PBEsol ΔSCF on r²SCAN+rVV10 geometries predicts that an F atom (bonded to Ta) of intact adsorbed TaF5 on (101) surface of α-cristobalite SiO2 bearing 2.4 trimethylsiloxy and 2.4 OH groups per square nanometer (surface coverage 0.61 nm⁻²) (remark: its lab check passed, but had no case like this; one of several forms of this termination) has an E_B(F 1s) (adsorbate-free surface E_vac = 0, calibrated to one experimental line) of 691.43 eV.
r²SCAN ΔSCF on r²SCAN+rVV10 geometries gives an F atom (in F5W; bonded to W, and to In of the surface; one of 2 alike) of the adsorbed product of the step O-H* + WF6 → O-WF5* + HF on (111) facet of In2O3 in the bixbyite structure, hydroxylated to 3.4 bridging OH per nm² (surface coverage 0.56 nm⁻²) (remark: its lab check passed, but had no case like this; the product may have lower forms) an E_B(F 1s) (adsorbate-free surface E_vac = 0, calibrated to one experimental line) of 690.41 eV.
HSE06 ΔSCF on r²SCAN+rVV10 geometries predicts that a surface F atom (bonded to 2 Hf; 1.4 Å below the adsorbate-free surface's top heavy atom) beside intact adsorbed Sn(NMe2)4 on fluorinated m-HfO2(-111) slab with 18.3 F atoms per nm² of surface (surface coverage 0.76 nm⁻²) (remark: its lab check passed, but had no case like this; the surface is metastable, as it has a lower form; a bond of the surface opens) has an E_B(F 1s) (adsorbate-free surface E_vac = 0, calibrated to one experimental line) of 693.18 eV.
r²SCAN ΔSCF on r²SCAN+rVV10 geometries gives an F atom (bonded to Sn, and to Cu of the surface; one of 3 alike) of intact adsorbed SnF4 on pristine copper (111) substrate (surface coverage 1.14 nm⁻²) (remark: its lab check passed, but had no case like this; partly dissociated, with a bond stretched by over 18%) a BE(F 1s) relative to the Fermi edge with single-line experimental calibration of 683.65 eV.
r²SCAN ΔSCF on r²SCAN+rVV10 geometries predicts that an F atom (in C4F6; bonded to C; F-C 1.39 Å; one of 3 alike) of reacted hexafluorobutadiene (inserted into a surface Ge-Si bond) on Si0.5Ge0.5(100), with OH on each dimer's Si and H on its Ge, on alternate sides of the row (coverage 0.82 per nm²) (remark: its lab check passed, but had no case like this; one random arrangement of the alloy; other products may be lower) has an E_B(F 1s) (adsorbate-free surface E_vac = 0, calibrated to one experimental line) of 691.26 eV.
r²SCAN ΔSCF on r²SCAN+rVV10 geometries predicts that an F atom (bonded to Si of the surface; one of 2 alike) of reacted SF4 (split into F2S (with no bond to the surface) and 2 × F (on Si)) on Si(100)(2×1) with 0.5 ML OH and 0.5 ML H paired on each dimer, with OH confined to one side of the row (surface coverage 0.85 nm⁻²) (remark: its lab check passed, but had no case like this; the surface is metastable, as it has a lower form; other products may be lower) has an E_B(F 1s) (adsorbate-free surface E_vac = 0, calibrated to one experimental line) of 690.35 eV.
r²SCAN ΔSCF on r²SCAN+rVV10 geometries gives an F atom (in F5Mo; bonded to Mo; F-Mo 1.85 Å) of reacted MoF6 (split into F5Mo (on O and Sn) and F (on Sn)) on clean rutile SnO2(110) (surface coverage 0.78 nm⁻²) (remark: its lab check passed, but had no case like this; other products may be lower; less sure, as electrons probably drifted into a level that the hole pulls down) an E_B(F 1s) (adsorbate-free surface E_vac = 0, calibrated to one experimental line) of 691.20 eV.
RPBE ΔSCF on r²SCAN+rVV10 geometries predicts that an F atom (in F3Si; bonded to Si) of reacted SiF4 (split into F3Si (on Ta) and F (on Ta)) on pristine tantalum (110) substrate (surface coverage 0.81 nm⁻²) (remark: its lab check passed, but had no case like this; other products may be lower) has a BE(F 1s) relative to the Fermi edge with single-line experimental calibration of 685.87 eV.
PBEsol ΔSCF on r²SCAN+rVV10 geometries gives an F atom (bonded to La of the surface; accepting 2 H bonds from O) of reacted ClF3 (split into ClF2 (on La) and F (on La)) on hydroxylated hexagonal La2O3(0001) surface at a coverage of 10.0 OH nm⁻² (surface coverage 0.83 nm⁻²) (remark: its lab check passed, but had no case like this; one of several forms of this termination; the surface is metastable, as it has a lower form; other products may be lower; a little less sure, as it converged slowly) an E_B(F 1s) (adsorbate-free surface E_vac = 0, calibrated to one experimental line) of 687.49 eV.
HSE06 ΔSCF on r²SCAN+rVV10 geometries predicts that a surface F atom (bonded to Al; 0.1 Å below the adsorbate-free surface's top heavy atom; F-Al 1.67 Å; one of 3 alike) beside intact adsorbed SiMe3Cl on AlN(0001) with 0.75 F per top-layer Al atom (surface coverage 1.00 nm⁻²) (remark: its lab check passed, but had no case like this; the slab has an unscreened polarization field; the slab's own field lowers the top's lines by roughly 0.55 eV against the substrate's; at best metastable, as a reacted form is lower; a bond of the surface opens) has an E_B(F 1s) (adsorbate-free surface E_vac = 0, calibrated to one experimental line) of 690.39 eV.
HSE06 ΔSCF on r²SCAN+rVV10 geometries gives an F atom (in a molecule with no bond to the surface; bonded to H; accepting 2 H bonds from O, donating an H bond to O) of intact adsorbed HF on hydroxylated (0001) surface of α-Al2O3 with a bridging OH density of 15.3 nm⁻² (surface coverage 0.73 nm⁻²) (remark: its lab check passed, but had no case like this) an E_B(F 1s) (adsorbate-free surface E_vac = 0, calibrated to one experimental line) of 689.67 eV.
PBEsol ΔSCF on r²SCAN+rVV10 geometries gives an F atom (in F5W; bonded to W, and to Ti of the surface; one of 4 alike) of the adsorbed product of the step WF6 → WF5* + F* on pristine TiN (100) facet (surface coverage 0.86 nm⁻²) (remark: its lab check passed, but had no case like this; the program warned about the relaxation's electronic state; the product may have lower forms) a BE(F 1s) relative to the Fermi edge with single-line experimental calibration of 685.13 eV.
HSE06 ΔSCF on r²SCAN+rVV10 geometries predicts that an F atom (bonded to C, and to Zr of the surface) of intact adsorbed CHF3 on hydroxylated (-111) face of monoclinic-phase ZrO2 bearing 4.5 bridging OH groups per square nanometer (surface coverage 0.75 nm⁻²) (remark: its lab check passed, but had no case like this) has an E_B(F 1s) (adsorbate-free surface E_vac = 0, calibrated to one experimental line) of 693.30 eV.
r²SCAN ΔSCF on r²SCAN+rVV10 geometries predicts that a surface F atom (bonded to Ga, and to Si of the adsorbate; 0.1 Å below the adsorbate-free surface's top heavy atom) beside reacted SiMe3Cl (split into C3H9Si (on F) and Cl (on Ga)) on fluorinated β-Ga2O3(010) bearing 2.9 terminal and 8.7 bridging F per square nanometre (surface coverage 0.73 nm⁻²) (remark: its lab check passed, but had no case like this; the surface is metastable, as it has a lower form; other products may be lower) has an E_B(F 1s) (adsorbate-free surface E_vac = 0, calibrated to one experimental line) of 692.89 eV.
HSE06 ΔSCF on r²SCAN+rVV10 geometries gives an F atom (bonded to Ge of the surface; 0.1 Å above the adsorbate-free surface's top heavy atom) of reacted ClF3 (split into ClF (on H) and 2 × F (on Ge)) on H/Ge(100)-(2×1) (1 ML, one H per dimer atom) (surface coverage 0.78 nm⁻²) (remark: other products may be lower) an E_B(F 1s) (adsorbate-free surface E_vac = 0, calibrated to one experimental line) of 688.57 eV.
HSE06 ΔSCF predicts that an added F atom (bonded to 1 Hf at 2.11 Å and 1 Zn at 2.17 Å with an angle of 129°; 0.5 Å into the amorphous InGaZn4O7 from the interface) at an O vacancy with added 2 F (charge 0; 1.3 Å into the amorphous InGaZn4O7 from the interface) in a stack of amorphous HfO2 on amorphous InGaZn4O7 (remark: atoms' shifts narrowly missed their lab check; one small model of the interface) has a F 1s core-electron binding energy (CEBE) relative to E_v of amorphous InGaZn4O7, after one-point calibration to experiment of 682.50 eV.
HSE06 ΔSCF on r²SCAN+rVV10 geometries predicts that an F atom (in F4HMoO; bonded to Mo; accepting an H bond from O; one of 4 alike) of the adsorbed product of the step O-MoF5* + H2O → O-MoF4(OH)* + HF (earlier: MoF6 binds at O-H and loses F as HF) on amorphous InGaZnO4 bearing 6.9 OH groups per square nanometer (surface coverage 0.86 nm⁻²) (remark: its lab check passed, but had no case like this; one small patch, and a learned potential made the glass; the surface is metastable, as it has a lower form; the product may have lower forms) has an E_B(F 1s) (adsorbate-free surface E_vac = 0, calibrated to one experimental line) of 689.56 eV.
r²SCAN ΔSCF predicts that an added F atom (bonded to 1 Al at 1.71 Å and 1 Ta at 2.18 Å with an angle of 141°; 2.0 Å into the amorphous Al2O3 from the electrode's outer plane) at interstitial F (2.0 Å into the amorphous Al2O3 from the electrode's outer plane) in a stack of amorphous Al2O3 layer between (001)-oriented TaN electrodes with an additional 4.8 oxygen atoms per square nanometre (remark: atoms' shifts narrowly missed their lab check; one small model of the interface; the stack has a lower, rebuilt form; the oxide's binding energies are probably too high) has a F 1s XPS peak position in binding energy (E_F = 0, calibrated to one measured peak) of 686.31 eV.
PBEsol ΔSCF on r²SCAN+rVV10 geometries predicts that an F atom (bonded to Mo; 3.0 Å above the adsorbate-free surface's top heavy atom) of intact adsorbed MoF6 on bare CoSi2(111) slab whose topmost trilayer is Si–Co–Si (surface coverage 0.91 nm⁻²) (remark: its lab check passed, but had no case like this; partly dissociated, with a bond stretched by over 18%; at best metastable, as a reacted form is lower) has a BE(F 1s) relative to the Fermi edge with single-line experimental calibration of 683.90 eV.
HSE06 ΔSCF gives an added F atom (bonded to 2 Ga at 1.84 to 2.03 Å with an angle of 136°; 1.7 Å into the amorphous InGa3Zn2O8 from the interface) at an O vacancy with added 2 F (charge 0; 1.4 Å into the amorphous InGa3Zn2O8 from the interface) in a stack of amorphous HfO2 on amorphous InGa3Zn2O8 (remark: atoms' shifts narrowly missed their lab check; one small model of the interface; includes a wider rearrangement of the stack) a F 1s core-electron binding energy (CEBE) relative to E_v of amorphous InGa3Zn2O8, after one-point calibration to experiment of 682.76 eV.
r²SCAN ΔSCF on r²SCAN+rVV10 geometries gives an F atom (bonded to 2 Ga of the surface) of reacted ClF3 (split into Cl (on As), F (on As) and 2 × F (on Ga)) on pristine GaAs (110) facet (surface coverage 0.74 nm⁻²) (remark: its lab check passed, but had no case like this; other products may be lower) an E_B(F 1s) (adsorbate-free surface E_vac = 0, calibrated to one experimental line) of 689.79 eV.
r²SCAN ΔSCF on r²SCAN+rVV10 geometries gives an F atom (in F5Mo; bonded to Mo; F-Mo 1.85 Å; one of 2 alike) of reacted MoF6 (split into F5Mo (on O and W) and F (on W)) on W(110), with half a layer of O in threefold hollows (2×1) (coverage 0.88 per nm²) (remark: its lab check passed, but had no case like this; other products may be lower) a BE(F 1s) relative to the Fermi edge with single-line experimental calibration of 683.68 eV.
HSE06 ΔSCF on r²SCAN+rVV10 geometries predicts that an F atom (in FN; bonded to N, and to Mg of the surface) of reacted NF3 (split into FN (on Mg and O) and 2 × F (on Mg)) on bare MgO(100) (coverage 0.71 per nm²) (remark: its lab check passed, but had no case like this; other products may be lower; less sure, as electrons probably drifted into a level that the hole pulls down) has an E_B(F 1s) (adsorbate-free surface E_vac = 0, calibrated to one experimental line) of 689.54 eV.
HSE06 ΔSCF on r²SCAN+rVV10 geometries gives an F atom (bonded to Si of the surface; F-surface Si 1.58 Å) of reacted CF4 (split into CF2 (on N) and 2 × F (on Si)) on bare β-Si3N4(0001) (coverage 0.67 per nm²) (remark: its lab check passed, but had no case like this; the surface is metastable, as it has a lower form; other products may be lower) an E_B(F 1s) (adsorbate-free surface E_vac = 0, calibrated to one experimental line) of 690.94 eV.
HSE06 ΔSCF gives an added F atom (bonded to 2 Zn at 2.07 to 2.13 Å with an angle of 142°; 4.1 Å into the amorphous InGaZnO4 from the interface) at C on O's site with added F (charge +5; 4.4 Å into the amorphous InGaZnO4 from the interface) in a stack of amorphous SiO2 on an amorphous InGaZnO4 substrate (structural model 2) (remark: atoms' shifts narrowly missed their lab check; one small model of the interface; includes a wider rearrangement of the stack; an unsure alignment; atoms move off their sites) a F 1s core-electron binding energy (CEBE) relative to E_v of amorphous InGaZnO4, after one-point calibration to experiment of 682.47 eV.
r²SCAN ΔSCF on r²SCAN+rVV10 geometries predicts that an F atom (bonded to C, and to Mo of the surface) of intact adsorbed CH3F on pristine molybdenum (110) substrate (surface coverage 0.89 nm⁻²) (remark: its lab check passed, but had no case like this) has a BE(F 1s) relative to the Fermi edge with single-line experimental calibration of 686.90 eV.
HSE06 ΔSCF on r²SCAN+rVV10 geometries gives an F atom (in F3S, which has no bond to the surface; bonded to S; F-S 1.53 Å) of reacted SF6 (split into F3S (with no bond to the surface), 2 × F (on In) and F (on P)) on pristine InP (110) facet (surface coverage 0.68 nm⁻²) (remark: its lab check passed, but had no case like this; other products may be lower; less sure, as electrons probably drifted into a level that the hole pulls down; a charge-transfer final state, so the main line may lie higher) an E_B(F 1s) (adsorbate-free surface E_vac = 0, calibrated to one experimental line) of 693.42 eV.